DFT results

According to r2SCAN, a (100) slab of Ta-Sn compound Ta3Sn (space group Pm-3n, #223) has a work function φ of 4.0 eV.

According to r2SCAN+rVV10, a (111) slab of Th-Cu-Sn compound Th2Cu2Sn (space group P4/mbm, #127) has a work function φ of 3.4 eV.

According to r2SCAN, the (151) surface of Mn3Ga2Al (space group Cmmm) has a work function φ of 4.4 eV.

At the r2SCAN level, the (11-21) surface of YTh2B6C3 (space group P6/mmm) shows a work function φ of 3.2 eV.

At the r2SCAN level, a (112) slab of manganese gallium silicide Mn5Ga2Si (space group I4/mmm, #139) shows a work function φ of 4.2 eV.

According to r2SCAN, a (10-11) slab of actinium iron hydride AcFe2H6 (space group P6/mmm, #191) has a work function φ of 3.3 eV.

At the r2SCAN level, a (312) slab of hafnium copper silicide Hf3CuSi3 (space group C2/m, #12) shows a work function φ of 3.9 eV.

At the r2SCAN+rVV10 level, a (010)-oriented AsCuTe surface (space group Pnma, #62) shows a work function φ of 5.0 eV.

At the r2SCAN level, a (221) slab of V-W compound VW3 (space group Fm-3m, #225) shows a work function φ of 4.3 eV.

According to r2SCAN, a (22-1) slab of Mg-Ag-Hg compound Mg3Ag7Hg2 (space group C2/m, #12) has a work function φ of 4.3 eV.

At the r2SCAN level, the (110) surface of VFeSb (space group F-43m) shows a work function φ of 4.5 eV.

According to r2SCAN, a (001)-oriented orthorhombic yttrium nickelate perovskite surface has a work function φ of 5.5 eV.